First-principles data

Formula, Symmetry, Functional, Result
Sn₆Se₅Te, C2/m, PBEsol, lowest ω_opt(Γ) (< 0 if imaginary) 15.16 cm^-1
intermetallic Ca₂AgCd, P4/mmm, PBEsol, lowest ω_opt(Γ) (< 0 if imaginary) 33.05 cm^-1; ab-plane electron-phonon resistivity at 300 K 12.55 micro-ohm cm; c-axis ρ_e-ph at 300 K 12.59 micro-ohm cm; electron-phonon coupling parameter 0.352; 300 K electron mean free path 8.571 nm